Simulation summary

| Compound | System | Functional | Remark | Mean length of the Te atom's bonds to the host (in the top atomic layer (a covered site)) [Å] |
|---|---|---|---|---|
| GaP(001)-2×2:H | neutral Te atom on P's site, a single H on every dimer, surface cell of 1.18 nm² | r2SCAN+rVV10 | includes a rearrangement of the surface | 2.70 |